Computed values

Q: What does DFT-r2SCAN give for an O vacancy near the interface of HfO2/SiO2 on Si(001) (0.1 Å into the amorphous HfO2 from interface 3, the second interface of SiO2 with HfO2, at a site bonded to 2 Hf + 1 Si) (remark: one site in one model; one charge is only metastable; a lower structure may be missing; the same calculation in HSE06 missed its lab check)?
A: The thermodynamic transition level ε(+2/0) relative to the Si valence band maximum is -0.21 eV.

Task: estimate the DFT-HSE06 result for interstitial B near the interface of SiO2 on Si3N4 (1.1 Å into the amorphous Si3N4 from interface 2, bonded to 1 N + 2 O at charge +3, bonded to 1 N + 1 O + 1 Si at charge -1, Fermi level at the VBM of amorphous Si3N4, against α-rhombohedral B) (remark: one site in one model; includes a wider rearrangement of the stack; its rebonding leaves an atom further out short of a bond; not checked against measurements).
Answer: formation energy, charge state +3 -2.17 eV

Q: What does HISS give for fluorine incorporated in place of oxygen in an amorphous oxide of In, Ga and Zn in the atomic ratio 3:1:1 (remark: a learned potential made the glass; not checked against measurements; the sites that gave a value needn't be typical; some of the neutral vacancies are shallow in r2SCAN, and may ionise in a larger cell)?
A: The standard deviation over sites of the Fermi level, counted upwards from the conduction band minimum, at which the ion takes two electrons and parts into a neutral O vacancy and a distant ion (charge +1) is 0.38 eV.

Q: What does r²SCAN molecular dynamics give for one impact of a neutral 15 eV Ar atom on Cu(111) loaded with 9.1 Cl per nm², starting from the bare surface (normal incidence, aimed 0.1 Å from the middle of the widest gap between the top atoms, path passing 0.09 Å from Cu 0.5 Å below the top and 1.39 Å from Cu 2.5 Å below the top, slab at 0 K) (remark: not checked against measurements; one trajectory, not a mean)?
A: The outgoing kinetic energy of the scattered argon projectile is 2.54 eV, the E_f/Ei of the scattered Ar is 16.9 %, the θf (scattered Ar, from normal) is 1 ° and the angle through which the reflected Ar projectile is deflected from its original direction is 179 °.

Task: estimate the RPBE on r²SCAN geometries result for interstitial Cd in ZrSi2 [Cmcm] (remark: not checked against measurements; it pushes an atom of Si off its site).
Answer: E_sol(Cd) vs. bulk Cd 3.83 eV

Q: What does DFT-r2SCAN give for the O-N pair (O_C–N_C) in 4H-SiC (one C(h) and one C(k) site, total magnetic moment 1 μB in charge state 0 and 0 μB in charge state -1, metastable configuration for charge 0) (remark: one charge is never the lowest (negative U); it has rearranged away from the named sites; one vibration describes it poorly; such values missed their lab check)?
A: The Huang–Rhys factor S for relaxation in charge state 0 from the geometry of charge state -1 is 16, the ħΩ (charge 0, 0/-1 configuration coordinate) is 40 meV, the ħΩ (charge -1, 0/-1 configuration coordinate) is 34 meV and the emission FWHM at 0 K for hole capture in charge state -1 is 0.31 eV.

Q: What does r²SCAN on HSE06 geometries give for the Mn-Li pair (Mn_Ga–Li_Ga) in GaN (charge 0, spin 1, about Cs symmetry, nucleus: Ga with 4 N at 1.92 to 2.03 Å, 3.19 Å from the atom with the most spin, mean of 2 alike)?
A: The CQ(⁶⁹Ga) is 22.6 MHz and the spin density integrated over the atom's Voronoi cell is 0.009 electrons.

Task: estimate the HSE06 ΔSCF result for a Si atom (bonded to 1 F at 1.62 Å, 1 O at 1.62 Å and 2 Si at 2.32 to 2.35 Å; bonded to the added F; 1.1 Å into the Si from the interface) at a regular Si-Si bond with added F (charge 0; spin moment 1 μB; 0.9 Å into the Si from the interface) in a stack of Si4O5N2 on Si(001) (remark: atoms' shifts narrowly missed their lab check; one small model of the interface; the mean of any spin-split line; a bond of the stack has broken; the frozen core made Si's shifts 12% too large in test molecules).
Answer: ΔEB(Si 2p) referenced to the mean EB inside the Si without the defect 1.92 eV

Q: What does RPBE on rescaled rev-vdW-DF2 geometries give for subsurface N interstitial in Si-terminated RhSi(011) with the MnP structure (b < a < c setting, least strongly bound N of an adlayer of 10.1 nm⁻² (8/cell), others kept on the surface, lowest-energy subsurface site ≤ 2.15 Å deep) (remark: the same calculation in rev-vdW-DF2 missed its lab check on pure metals; a whole plane shifted sideways, so it may depend on the slab's size; in this small cell a structure with slid planes lies lower; reference state: metastable, as a structure with a displaced host atom lies over 1 eV lower)?
A: The energy relative to adsorbed N is 0.07 eV.

Task: estimate the r²SCAN on HSE06 geometries result for the vacancy-vacancy pair (V_C–V_C) in diamond (C) (charge -1, spin 1/2, about Cs symmetry, nucleus: C with 4 C at 1.54 to 1.55 Å, 2.46 Å from the atom with the most spin, mean of 4 alike) (remark: may be spin-contaminated; in a test radical the isotropic part was over 25% off the all-electron value).
Answer: ¹³C Fermi contact term a 29.8 MHz and anisotropic ¹³C HFC A_aniso (A∥ = A_iso + 2A_aniso) 3.67 MHz

Q: What does PBEsol (partly with r²SCAN force constants) + T-matrix and Boltzmann transport give for Nb on Ge's site in diamond-cubic Ge [Fd-3m] (charge +1, Nb relaxed off the site, like an interstitial beside a vacancy, no free-carrier scattering, 1e20 defects/cm³) (remark: the same calculation in r2SCAN missed its lab check on dopants that give free carriers; rough, as its electronic state depends on the k-points; the host's gap nearly or wholly closes in this functional; rough, as an atom is too loosely held to be harmonic; the force constants are rough; sensitive to a small gap between the defect's levels)?
A: The loss of lattice thermal conductivity (LTC) at 300 K is 64 % and the extra thermal resistivity at T = 300 K is 36 m K/kW.

Q: What does rev-vdW-DF2//r²SCAN+rVV10 give for the etch step (*Si)SiCl3 → *SiCl + SiCl2(g) (SiCl2 leaving; once the site has reacted with 2 Cl2) on (2×1)-reconstructed Si0.5Ge0.5(100) surface with each dimer atom terminated by one chlorine atom (at the Si initially bonded to Cl at 2.05, 2.05 and 2.06 Å and to Si at 2.46 Å, breaking its 2.06 Å and 2.46 Å bonds, 1.22 nm² cell) (remark: r2SCAN+rVV10 missed its lab check on barriers; includes the strain of a crowded layer; one random arrangement of the alloy)?
A: The energy barrier is 0.61 eV and the ΔE_overall (maximum of later-state minus earlier-state energy, incl. desorption) is 0.92 eV.